Computed values

compound & space group & case & method & remark & result \\
\hline
Zr$_2$TiCo$_3$Cu$_6$ & Cmcm & - & EAM (force field) & doubtful: it relaxed to a cell whose proportions differ from the given one's by over 8% & G$_H$ 24.75 GPa; Young's modulus E in the Hill approximation 69.66 GPa; highest Γ-point phonon frequency of the simulation cell 312.2 cm-1; E − E(Fmmm ordering) -0.868 meV/atom; ν$_H$ 0.407; longitudinal acoustic velocity (polycrystalline average) 4.395 km s⁻¹ \\
Cs$_5$AuO$_2$S & P4/mmm & - & GGA-PBEsol & - & G$_H$ 8.05 GPa; Young's modulus E in the Hill approximation 21.59 GPa; second-order elastic constant C$_{11}$ 38.78 GPa; second-order elastic constant C$_{12}$ 8.75 GPa; second-order elastic constant C$_{13}$ 14.66 GPa \\
ScTi$_2$AsO$_6$ & R3 & - & SevenNet-l3i5 (machine-learned potential) & - & G$_H$ 37.75 GPa; Young's modulus E in the Hill approximation 100.2 GPa; second-order elastic constant C$_{11}$ 175.4 GPa; second-order elastic constant C$_{12}$ 97.88 GPa; second-order elastic constant C$_{13}$ 60.31 GPa; second-order elastic constant C$_{33}$ 117.2 GPa \\
FrCsMnF$_5$ & Pmmm & in the FrRbMnF$_5$ lattice & GGA-PBEsol & - & G$_H$ 14.51 GPa; Young's modulus E in the Hill approximation 37.49 GPa; max. atomic spin moment m$_s$ 3.273 μB; ν$_H$ 0.292; longitudinal acoustic velocity (polycrystalline average) 3.101 km s⁻¹; transverse elastic wave velocity in the polycrystal 1.681 km s⁻¹ \\
LuV4Cu3O12 & Im-3 & - & PET-OMat-S (machine-learned potential) & - & G$_H$ 88.27 GPa; Young's modulus E in the Hill approximation 232.0 GPa; second-order elastic constant C$_{11}$ 346.5 GPa; second-order elastic constant C$_{12}$ 138.7 GPa; second-order elastic constant C$_{44}$ 79.15 GPa; ν$_H$ 0.314 \\
CaPd2GeSi & P4/nmm & - & MACE-MPA-0 (machine-learned potential) & - & G$_H$ 24.40 GPa; Young's modulus E in the Hill approximation 67.25 GPa; second-order elastic constant C$_{11}$ 128.0 GPa; second-order elastic constant C$_{12}$ 52.34 GPa; second-order elastic constant C$_{13}$ 87.84 GPa; second-order elastic constant C$_{33}$ 129.5 GPa \\
Sn2SiGe2 & Cm & - & PET-OMAD-S (machine-learned potential) & - & G$_H$ 26.23 GPa; Young's modulus E in the Hill approximation 67.78 GPa; ν$_H$ 0.292; Vickers hardness (empirical model) 3.961 GPa; longitudinal acoustic velocity (polycrystalline average) 4.162 km s⁻¹; transverse elastic wave velocity in the polycrystal 2.256 km s⁻¹ \\
Fe$_3$Co$_2$PtNi$_2$ & Fmmm & - & EAM (force field) & - & G$_H$ 49.26 GPa; Young's modulus E in the Hill approximation 134.7 GPa; ν$_H$ 0.367; longitudinal acoustic velocity (polycrystalline average) 4.629 km s⁻¹; transverse elastic wave velocity in the polycrystal 2.121 km s⁻¹; Debye temperature (elastic) 316.8 K \\
Ti$_2$W$_2$CoAl$_7$ & Imm2 & - & EAM (force field) & - & G$_H$ 27.79 GPa; Young's modulus E in the Hill approximation 76.55 GPa; ν$_H$ 0.377; longitudinal acoustic velocity (polycrystalline average) 4.855 km s⁻¹; transverse elastic wave velocity in the polycrystal 2.156 km s⁻¹; Debye temperature (elastic) 284.8 K \\
Mg$_2$HgS$_2$Te & Imm2 & in the Cd$_2$HgS$_2$Te lattice & MACE-MPA-0 (machine-learned potential) & - & G$_H$ 16.37 GPa; Young's modulus E in the Hill approximation 41.94 GPa; ν$_H$ 0.281; longitudinal acoustic velocity (polycrystalline average) 3.613 km s⁻¹; transverse elastic wave velocity in the polycrystal 1.993 km s⁻¹; Debye temperature (elastic) 213.7 K \\
CaLa2O4 & Fd-3m & - & r²SCAN & - & G$_H$ 36.62 GPa; Young's modulus E in the Hill approximation 97.53 GPa; second-order elastic constant C$_{11}$ 137.6 GPa; second-order elastic constant C$_{12}$ 76.10 GPa; second-order elastic constant C$_{44}$ 41.15 GPa \\
ScTi$_2$In$_3$ & Cmmm & - & PET-MAD-S 1.6 (machine-learned potential) & - & G$_H$ 41.30 GPa; Young's modulus E in the Hill approximation 105.3 GPa; ν$_H$ 0.275; longitudinal acoustic velocity (polycrystalline average) 4.457 km s⁻¹; transverse elastic wave velocity in the polycrystal 2.484 km s⁻¹; Debye temperature (elastic) 303.1 K \\
CaIn2As2 & P63/mmc & - & PET-OMat-S (machine-learned potential) & - & G$_H$ 26.71 GPa; Young's modulus E in the Hill approximation 66.74 GPa; second-order elastic constant C$_{11}$ 83.59 GPa; second-order elastic constant C$_{12}$ 23.47 GPa; second-order elastic constant C$_{13}$ 26.50 GPa; second-order elastic constant C$_{33}$ 79.16 GPa \\
Ta$_4$ReWMnFe & Pmm2 & - & PET-OMat-S (machine-learned potential) & - & G$_H$ 103.7 GPa; Young's modulus E in the Hill approximation 271.6 GPa; ν$_H$ 0.309; longitudinal acoustic velocity (polycrystalline average) 4.843 km s⁻¹; transverse elastic wave velocity in the polycrystal 2.546 km s⁻¹; Debye temperature (elastic) 339.1 K \\
ordered HgSe$_{0.125}$Te$_{0.875}$ & R3m & - & MACE-MPA-0 (machine-learned potential) & - & G$_H$ 14.29 GPa; Young's modulus E in the Hill approximation 38.04 GPa; second-order elastic constant C$_{11}$ 61.19 GPa; second-order elastic constant C$_{12}$ 28.02 GPa; second-order elastic constant C$_{13}$ 23.48 GPa; second-order elastic constant C$_{33}$ 65.98 GPa \\
ZrPtNi$_3$Pd & Cc & - & PET-OMat-S (machine-learned potential) & - & G$_H$ 83.47 GPa; Young's modulus E in the Hill approximation 218.5 GPa; highest Γ-point phonon frequency of the simulation cell 359.9 cm-1; E − E(R3m ordering) -4.297 meV/atom; ν$_H$ 0.309; longitudinal acoustic velocity (polycrystalline average) 5.159 km s⁻¹ \\
Ti$_2$FeCu$_9$ & P4/mmm & - & PET-OMat-S (machine-learned potential) & - & G$_H$ 32.75 GPa; Young's modulus E in the Hill approximation 91.01 GPa; second-order elastic constant C$_{11}$ 158.8 GPa; second-order elastic constant C$_{12}$ 122.2 GPa; second-order elastic constant C$_{13}$ 130.2 GPa; second-order elastic constant C$_{33}$ 152.6 GPa \\
Hf2NbIn & Cmcm & - & PET-OMat-S (machine-learned potential) & - & G$_H$ 46.28 GPa; Young's modulus E in the Hill approximation 122.4 GPa; ν$_H$ 0.322; longitudinal acoustic velocity (polycrystalline average) 3.962 km s⁻¹; transverse elastic wave velocity in the polycrystal 2.029 km s⁻¹; Debye temperature (elastic) 245.8 K \\
Ca2AgGe2 & C2/m & - & MACE-MPA-0 (machine-learned potential) & - & G$_H$ 29.21 GPa; Young's modulus E in the Hill approximation 73.66 GPa; ν$_H$ 0.261; longitudinal acoustic velocity (polycrystalline average) 4.367 km s⁻¹; transverse elastic wave velocity in the polycrystal 2.484 km s⁻¹; Debye temperature (elastic) 287.5 K \\
delafossite silver gallate & R$\bar{3}$m & - & LDA & - & G$_H$ 53.76 GPa; Young's modulus E in the Hill approximation 146.0 GPa; second-order elastic constant C$_{11}$ 264.5 GPa; second-order elastic constant C$_{12}$ 98.53 GPa; second-order elastic constant C$_{13}$ 94.62 GPa \\
Co$_4$PtAl$_5$ & P4/mmm & - & SevenNet-l3i5 (machine-learned potential) & - & G$_H$ 65.55 GPa; Young's modulus E in the Hill approximation 175.8 GPa; second-order elastic constant C$_{11}$ 238.6 GPa; second-order elastic constant C$_{12}$ 153.2 GPa; second-order elastic constant C$_{13}$ 159.4 GPa; second-order elastic constant C$_{33}$ 236.3 GPa \\
Sr3Ge2O7 & I4/mmm & - & SevenNet-0 (machine-learned potential) & - & G$_H$ 75.02 GPa; Young's modulus E in the Hill approximation 188.1 GPa; highest Γ-point phonon frequency of the simulation cell 653.3 cm-1; ν$_H$ 0.254; longitudinal acoustic velocity (polycrystalline average) 6.320 km s⁻¹; transverse elastic wave velocity in the polycrystal 3.631 km s⁻¹ \\
Cs$_3$Cu$_2$I & P4/mmm & in the Cs$_3$Au$_2$I lattice & MACE-MPA-0+D3(BJ) (machine-learned potential) & - & G$_H$ 5.94 GPa; Young's modulus E in the Hill approximation 15.05 GPa; second-order elastic constant C$_{11}$ 22.00 GPa; second-order elastic constant C$_{12}$ 5.51 GPa; second-order elastic constant C$_{13}$ 6.39 GPa; second-order elastic constant C$_{33}$ 16.71 GPa \\
NiAs-type magnesium sulphide & - & - & r²SCAN & - & G$_H$ 49.41 GPa; Young's modulus E in the Hill approximation 123.1 GPa; total energy with respect to the P63mc structure 1.69 meV/atom; ν$_H$ 0.245; longitudinal acoustic velocity (polycrystalline average) 7.418 km s⁻¹ \\